## clean Si(111)-2×2 with adatoms, band of the rock of SiH2 bonded to Cl and Si (mixed with the motion of the slab's own bonds; one mode per cell) at the reacting site after the step SiH2Cl2(g) → SiH2Cl* + Cl* (at an adatom and the nearest rest atom (bare Si and bare Si)), 1.5 nm² cell
PBEsol results
remark: not checked against measurements; the product may have lower forms; rough, from few k-points
infrared intensity (per cell, summed over both in-plane directions): 0.5 km/mol

## bare GaAs(110), band of the Ga-Cl stretch of Cl bonded to Ga (one mode per cell) at the reacting site after the step HfCl4 → HfCl3* + Cl*, 1.4 nm² supercell
r²SCAN+rVV10 results
remark: not checked against measurements; the product may have lower forms
infrared intensity (per cell, field normal to the surface): 4.7 km/mol

## α-cristobalite SiO2(101) with 4.9 single silanols per nm², band of the antisymmetric C-H stretch of CH2 bonded to C and Si (mixed with the antisymmetric C-H stretch of CH2 bonded to two C; one mode per cell) at the reacting site after the step O-H* + Si(nPr)Cl3 → O-Si(nPr)Cl2* + HCl, 1.6 nm² cell
rev-vdW-DF2 results
remark: not checked against measurements; the product may have lower forms
infrared intensity (per cell, field normal to the surface): 0.3 km/mol

## AlN(10-10), with one NH2 on each top Al and one H on each top N, band of the wag of NH2 bonded to Al and Hf (mixed with the twist of NH2 bonded to Al and Hf; one mode per cell) at the reacting site after the step N-H* + Hf(NMe2)4 → N-Hf(NMe2)3* + HNMe2, 0.9 nm² cell
r²SCAN+rVV10 results
remark: not checked against measurements; noisy force constants; the product may have lower forms
infrared intensity (per cell, field normal to the surface): 60 km/mol

## (0001) face of beta-Si3N4 carrying 6.0 NH2 sites and 6.0 NH sites per nm², band of the antisymmetric N-C stretch of CH3 bonded to N (mixed with the skeletal bend at Si bonded to C and three N; 2 modes per cell) at the reacting site after the step N-H* + SiMe2(NMe2)2 → N-SiMe(NMe2)2* + CH4, 1.5 nm² supercell
r²SCAN+rVV10 results
remark: not checked against measurements; the product may have lower forms
infrared intensity (per cell, field normal to the surface): 22 km/mol

## hydroxyl-terminated α-Al2O3(0001) (15.3 μ-OH/nm²), band of the bend of OH bonded to two Al (the higher in wavenumber of 2 such; 4 modes per cell) at the reacting site before the step O-H* + Hf(OMe)4 → O-Hf(OMe)3* + MeOH, 1.4 nm² supercell
PBEsol results
remark: not checked against measurements; rough, from few k-points
infrared intensity (per cell, summed over both in-plane directions): 450 km/mol

## pristine Ru(0001), band of the symmetric Mo-O stretch of O bonded to Mo and Ru (one mode per cell) at the reacting site after the step MoO2Cl2 → MoO2Cl* + Cl*, 1.0 nm² supercell
r²SCAN+rVV10 results
remark: not checked against measurements; the product may have lower forms
infrared intensity (per cell, field normal to the surface): 1.3 km/mol

## H-covered In0.5Ga0.5P(001)-2×2, band of the rock of PH2 bonded to P (one mode per cell) at the reacting site after the step PH3(g) + H* → PH2* + H2(g) (at a surface P atom; with one H on each dimer), 1.3 nm² supercell
PBEsol results
remark: not checked against measurements; the product may have lower forms; rough, from few k-points
infrared intensity (per cell, summed over both in-plane directions): 52 km/mol

## HfO2(-111) (monoclinic, hydroxylated, terminal OH 2.3/nm², bridging OH 2.3/nm²), band of the rock of CH3 bonded to Si (mixed with the bend of OH bonded to two Hf; antisymmetric Si-C stretch of CH3 bonded to Si; the 2nd highest in wavenumber of 3 such; 2 modes per cell) at the reacting site after the step O-H* + SiMe3Cl → O-SiMe3* + HCl, 1.3 nm² supercell
PBEsol results
remark: not checked against measurements; the product may have lower forms
infrared intensity (per cell, field normal to the surface): 3.3 km/mol

## dimerized Ge(100) slab (2×1 reconstruction, one terminal H per dimer atom), band of the Mo-Cl stretch of Cl bonded to Mo (mixed with the skeletal bend at Mo bonded to Cl, Ge and two O; one mode per cell) at the reacting site after the step Ge-H* + MoO2Cl2 → Ge-MoO2Cl* + HCl, 1.3 nm² supercell
r²SCAN+rVV10 results
remark: not checked against measurements; this method's intensities are noisy on Si and Ge, and weak ones by twofold or more; the product may have lower forms
infrared intensity (per cell, field normal to the surface): 7.0 km/mol

## hydroxylated bixbyite In2O3(111) slab carrying 3.4 bridge-bonded OH per nm², band of the O-H stretch of OH bonded to two In (one mode per cell) at the reacting site before the step O-H* + HfCl4 → O-HfCl3* + HCl, 1.8 nm² supercell
r²SCAN+rVV10 results
remark: not checked against measurements
infrared intensity (per cell, field normal to the surface): 12 km/mol

## GaN(0001) covered by 3/4 ML NH2 + 1/4 ML NH3 at Ga atop sites, band of the N-H stretch of hydrogen-bonded NH3 bonded to Ga (the 2nd highest in wavenumber of 3 such; 3 modes per cell), 1.0 nm² supercell
rev-vdW-DF2 results
remark: not checked against measurements; the slab has an unscreened polarization field
infrared intensity (per cell, field normal to the surface): 0.4 km/mol

## hydroxylated monoclinic ZrO2(-111), with 4.5 bridging OH per nm², band of the bend of OH bonded to two Zr (the 2nd highest in wavenumber of 4 such; one mode per cell) at the reacting site after the step O-H* + MoO2Cl2 → O-MoO2Cl* + HCl, 1.3 nm² cell
PBEsol results
remark: not checked against measurements; the product may have lower forms
infrared intensity (per cell, field normal to the surface): 1.4 km/mol

## diamond(111) with one C–H bond at each surface C atom, band of the torsion of CH3 bonded to Si (2 modes per cell) at the reacting site after the step C-H* + SiMe3(NMe2) → C-SiMe3* + HNMe2, 0.9 nm² supercell
rev-vdW-DF2 results
remark: not checked against measurements; the product may have lower forms; less sure, as it couples to atoms that were held
infrared intensity (per cell, field normal to the surface): 0.0 km/mol